When the band of the bend of OH bonded to two Al (the 2nd highest in wavenumber of 3 such; 2 modes per cell) at the reacting site before the step O-H* + Si(nPr)Cl3 → O-Si(nPr)Cl2* + HCl on (0001)-oriented α-Al2O3 with a hydroxylated surface (15.3 bridging OH sites/nm²) (in-plane cell area of 1.4 nm²) is calculated with r2SCAN+rVV10 (remark: such values missed their lab check in r2SCAN+rVV10; less sure, as it couples to atoms that were held), the intensity-weighted band center in the harmonic approximation is 807 1/cm and the harmonic vibrational frequency upon H-to-D isotopic substitution is 636 1/cm.
When the band of the Si-O stretch of O bonded to Hf and Si (mixed with the symmetric Hf-O stretch of O bonded to Hf and Si; motion of the slab's own bonds; the higher in wavenumber of 2 such; one mode per cell) at the reacting site after the step (O)2HfCl2* + H2O → (O)2HfCl(OH)* + HCl (earlier: HfCl4 binds at O-H and loses Cl as HCl, then the grafted group loses Cl as HCl to another O-H) on a-SiO2 with 4.1 surface OH sites per nm² (in-plane cell area of 1.5 nm²) is calculated with DFT-PBEsol (remark: such values missed their lab check in r2SCAN+rVV10; one small patch, and a learned potential made the glass; the product may have lower forms), the harmonic frequency is 1095 1/cm.
When the band of the antisymmetric Si-N stretch of N bonded to Hf and two Si (one mode per cell) at the reacting site after the step N-H* + N-HfCl3* → (N)2HfCl2* + HCl (earlier: HfCl4 binds at N-H and loses Cl as HCl) on β-Si3N4(0001) with 6.0 NH2/nm² and 6.0 NH/nm² (in-plane cell area of 1.5 nm²) is calculated with DFT-PBEsol (remark: such values missed their lab check in r2SCAN+rVV10; another conformer than in r2SCAN+rVV10; the product may have lower forms), the harmonic frequency is 1090 1/cm.
We ran DFT-PBEsol on the band of the Ge-N stretch of N bonded to two C and Ge (mixed with the motion of the slab's own bonds; the lower in wavenumber of 2 such; one mode per cell) at the reacting site after the step Ge-H* + Hf(NEtMe)4 → Ge-NEtMe* + HfH(NEtMe)3 on Ge(100)-(2×1), with one H on each dimer atom (1.3 nm² cell) (remark: the product may have lower forms) and found that its harmonic frequency is 326 1/cm.
We ran rev-vdW-DF2 on the band of the symmetric Mo-Si stretch of SiH bonded to three Mo (one mode per cell) at the reacting site before the step SiH3* → SiH2* + H* (earlier: SiH4 dissociates at its bond to H) on bare Mo(110) (1.1 nm² cell) (remark: such values missed their lab check in r2SCAN+rVV10) and found that its harmonic frequency is 359 1/cm.
We ran DFT-PBEsol on the band of the antisymmetric C-H stretch of CH3 bonded to Si (2 modes per cell) at the reacting site after the step Ga(CH3)3(g) → Ga(CH3)2* + CH3* (at two bonded surface atoms (bare Si and bare Si)) on H/Si(110) (H-capped everywhere but the reacting site) (in-plane cell area of 1.3 nm²) (remark: the product may have lower forms) and found that its intensity-weighted band center in the harmonic approximation is 3030 1/cm.
We ran r2SCAN+rVV10 on the band of the O-H stretch of OH bonded to two Hf (one mode per cell) at the reacting site before the step O-H* + HfCl4 → O-HfCl3* + HCl on a-HfO2 with 6.7 surface OH sites per nm² (in-plane cell area of 1.2 nm²) (remark: such values missed their lab check in r2SCAN+rVV10; one small patch, and a learned potential made the glass) and found that its harmonic frequency is 3816 1/cm, its anharmonicity-corrected wavenumber (Morse model) is 3628 1/cm and its harmonic vibrational frequency upon H-to-D isotopic substitution is 2779 1/cm.
We ran r2SCAN+rVV10 on the band of the antisymmetric Al-N stretch of N bonded to three Al and Hf (3 modes per cell) at the reacting site after the step N-H* + N-Hf(NH2)3* → (N)2Hf(NH2)2* + NH3 (earlier: HfCl4 binds at N-H and loses Cl as HCl, then NH3 replaces the grafted group's Cl with NH2, releasing HCl (three times)) on AlN(10-10) slab with a single H adsorbed on every top-layer N and a single NH2 on every top-layer Al (in-plane cell area of 0.9 nm²) (remark: the product may have lower forms) and found that its intensity-weighted band center in the harmonic approximation is 774 1/cm.
We ran HSE06 at r2SCAN's lattice on a nearest-neighbor N(O)–Sn(In) pair in cubic In2O3 (charge 0, C1 symmetry, local vibrational mode: the only one) (remark: its lab check passed, but had no case like this) and found that its harmonic vibrational frequency is 712 1/cm.
When a nearest-neighbor Si(Zn)–V(Zn) pair in zincite (ZnO) (charge 0, C1 symmetry, local vibrational mode: the 2nd highest of 5 found about its light atoms, mainly a stretch of O-Si) is calculated with DFT-r2SCAN (remark: its lab check passed, but had no case like this; further local modes may be missing), the harmonic vibrational frequency is 815 1/cm, the ω_harm (defect ²⁸Si → ³⁰Si) is 803 1/cm and the ω_harm (¹⁶O→¹⁸O, one O at 1.67 Å from defect Si) is 801 1/cm.
We ran DFT-r2SCAN on a nearest-neighbor N(O)–H(i) pair in cuprite Cu2O (charge 0, Cs symmetry, local vibrational mode: the highest of 5, mainly a stretch of N-H) (remark: the structure may be metastable in r2SCAN) and found that its harmonic vibrational frequency is 2983 1/cm, its harmonic vibrational frequency of the deuterated defect (H → D) is 2179 1/cm and its harmonic vibrational frequency with the defect's ¹⁴N replaced by ¹⁵N is 2976 1/cm.
When the band of the S-H stretch of weakly hydrogen-bonded SH2 bonded to Zn (the highest in wavenumber of 3 such; one mode per cell) at the reacting site before the step S-H* + SiMe3(NMe2) → S-SiMe3* + HNMe2 on mixed adlayer of H2S, SH and H on sphalerite-structure ZnS(110), formed by adsorbing one molecule per top-layer Zn and dissociating a third of the molecules (in-plane cell area of 1.2 nm²) is calculated with DFT-PBEsol, the harmonic frequency is 2245 1/cm.
We ran r2SCAN+rVV10 on the band of the antisymmetric Sn-O stretch of O bonded to Hf and three Sn (the lower in wavenumber of 2 such; one mode per cell) at the reacting site after the step HfCl4 → HfCl3* + Cl* on bare rutile-type SnO2(110) (in-plane cell area of 1.3 nm²) (remark: such values missed their lab check in r2SCAN+rVV10; the product may have lower forms; less sure, as it couples to atoms that were held) and found that its harmonic frequency is 506 1/cm.
We ran r2SCAN+rVV10 on the band of the Mo-O stretch of O bonded to Mo (one mode per cell) at the reacting site after the step MoO2Cl2 → MoO2Cl* + Cl* on bare Pt(111) (1.1 nm² cell) (remark: such values missed their lab check in r2SCAN+rVV10; the product may have lower forms) and found that its harmonic frequency is 996 1/cm.
We ran RPBE at r2SCAN's lattice on C on O's site next to Y on Zr's site in monoclinic ZrO2 in P21/c (charge +3, at a 3-fold site of O, C1 symmetry, local vibrational mode: the 3rd highest of 3) (remark: its lab check passed, but had no case like this) and found that its harmonic vibrational frequency is 838 1/cm.
We ran DFT-r2SCAN on Mg on Si's site next to vanadium (V, which isn't a vacancy) on Si's site in 4H-SiC in P63mc (4H polytype, charge -1, Cs symmetry, local vibrational mode: the 5th highest of 5, mostly of atoms other than the defect's Mg, in a phonon gap) (remark: its lab check passed, but had no case like this; the structure may be metastable in r2SCAN) and found that its harmonic vibrational frequency is 647 1/cm and its harmonic frequency with ²⁶Mg replacing ²⁴Mg at the defect's Mg site is 646 1/cm.
We ran r2SCAN+rVV10 on the band of the rock of CH3 bonded to N (mixed with the antisymmetric N-C stretch of CH3 bonded to N; the 2nd highest in wavenumber of 3 such; 12 modes per cell) at the reacting site after the step Hf(NMe2)4 → Hf(NMe2)3* + NMe2* on Ru(0001), with a quarter layer of O in hcp hollows (2×2) (1.0 nm² cell) (remark: such values missed their lab check in r2SCAN+rVV10; the product may have lower forms) and found that its intensity-weighted band center in the harmonic approximation is 1112 1/cm and its harmonic vibrational frequency upon H-to-D isotopic substitution is 889 1/cm.
When a nearest-neighbor Mn(Ga)–Si(Ga) pair in wurtzite GaN in P6_3mc, #186 (charge +1, Cs symmetry, local vibrational mode: the 3rd highest of 8) is calculated with RPBE at r2SCAN's lattice (remark: may lie within the host's longitudinal optical band), the harmonic vibrational frequency is 769 1/cm.
When interstitial H next to interstitial O in cubic Y2O3 in Ia-3 (charge +1, C1 symmetry, local vibrational mode: the 2nd highest of 4, a bend or wag of H across its bond to O) is calculated with PBEsol at r2SCAN's lattice (remark: the structure may be metastable in r2SCAN), the harmonic vibrational frequency is 982 1/cm.
When the band of the wag of CH2 bonded to two C (2 modes per cell) at the reacting site after the step Ru(EtCp)2 → C14H17Ru* + H* (Ru(EtCp)2 dissociates at a C-H bond of an ethyl's CH3) on clean (111) surface of iridium (in-plane cell area of 1.0 nm²) is calculated with rev-vdW-DF2 (remark: such values missed their lab check in r2SCAN+rVV10; the product may have lower forms), the intensity-weighted band center in the harmonic approximation is 1276 1/cm.
We ran HSE06 at r2SCAN's lattice on a nearest-neighbor B(Be)–B(Be) pair in bromellite (BeO) (charge -2, C1 symmetry, local vibrational mode: the 2nd highest of 2) (remark: its lab check passed, but had no case like this) and found that its harmonic vibrational frequency is 1222 1/cm.
We ran PBEsol at r2SCAN's lattice on a nearest-neighbor B(Ga)–V(As) pair in ZB GaAs (charge +1, Cs symmetry, local vibrational mode: the 3rd highest of 3) and found that its vibrational wavenumber in the harmonic approximation using a cell with 64 sites and a single k point is 342 1/cm.
We ran DFT-PBEsol on the band of the bend of OH bonded to two Zn (the lower in wavenumber of 2 such; one mode per cell) at the reacting site after the step O-H* + O-SiH2(NEt2)* → (O)2SiH2* + HNEt2 (earlier: SiH2(NEt2)2 binds at O-H and loses NEt2 as HNEt2) on a-InGaZnO4 with 6.9 surface OH sites per nm² (in-plane cell area of 1.2 nm²) (remark: such values missed their lab check in r2SCAN+rVV10; one small patch, and a learned potential made the glass; the product may have lower forms) and found that its harmonic frequency is 594 1/cm.
We ran r2SCAN+rVV10 on the band of the W-O stretch of O bonded to Hf and two W (one mode per cell) at the reacting site after the step HfCl4 → HfCl3* + Cl* on W(110), with half a layer of O in threefold hollows (2×1) (1.1 nm² cell) (remark: such values missed their lab check in r2SCAN+rVV10; the product may have lower forms) and found that its harmonic frequency is 422 1/cm.
When the band of the bend of GeH bonded to Ge and two Si (2 modes per cell) at the reacting site before the step O-H* + SiMe3(NMe2) → O-SiMe3* + HNMe2 on Si0.5Ge0.5(100) with OH bonded to each dimer's Si and H bonded to its Ge, alternating from side to side along the dimer row (in-plane cell area of 1.2 nm²) is calculated with DFT-PBEsol (remark: one random arrangement of the alloy), the intensity-weighted band center in the harmonic approximation is 535 1/cm.